Calculated properties

Crystal & Space group & System & Theory & Remark & Transition level above the bulk valence band (+1/-1, at the core) [eV] \\
\hline
GaAs & F$\bar{4}$3m, no. 216 & substitutional Si on the Ga site at the Ga core of the undissociated 60° dislocation, Burgers vector 1/2⟨110⟩, line along ⟨110⟩, glide plane (111), core structure: glide set, with a 5/7 ring and a single period, one defect per 16.0 Å of line & r²SCAN & not checked against measurements; includes the potential of a charged line, which depends on the cell & 0.44 \\